Calculated properties

* ScPd4Au3 (#139): r2SCAN average volume per atom 16.3 Å3/atom
* Hf2AuAl3 (#166), (02-21) face: r2SCAN work function 4.11 eV
* Fe2TiSi (#225), (110) face: r2SCAN+rVV10 semilocal electron affinity χ = E_vac − EC 3.72 eV, E_vac − E_VBM (semilocal DFT) 4.52 eV
* Ta5Ga2Ge (#140): r2SCAN magnetic moment per atom 0.00 Bohr magnetons per atom
* Ti3MoB4 (Pm), (012) surface: the study of adsorption in HSE06 (starting from r2SCAN's structures) (remark: on one of two sides that nearly tie) ΔE_H* (HSE06) -1.168 eV
* Ba3SnP3 (P21/c): the study of doping limits (r2SCAN+rVV10, against HSE06's band edges) EF − EV at the p-type doping limit -0.28 eV
* TiMnIr2 (#123), neutral Mn vacancy, manganese chemical potential at its upper limit: r2SCAN defect formation energy 2.78 eV
* HfZnAl (#74), (112) face: PBEsol work function 4.28 eV
* GaCrTeO6 (#102), neutral O vacancy, oxygen chemical potential at its upper limit: r2SCAN defect formation energy 3.22 eV
* Ag2CdSnSe3S (Cm), interstitial Cu: a hydrogen-like model (on r2SCAN+rVV10's band mass) (remark: a hydrogen-like estimate) donor CTL below the CB minimum 0.01 eV, deepest defect level measured from the nearest band edge 0.01 eV
* SmAgZnP2 (#10): HSE06 density ρ 6.43 g/cm³, E_hull (compound itself excluded from the hull) 16 meV atom⁻¹
* BaRu4Sb12 (#204), (310) face: r2SCAN work function 4.20 eV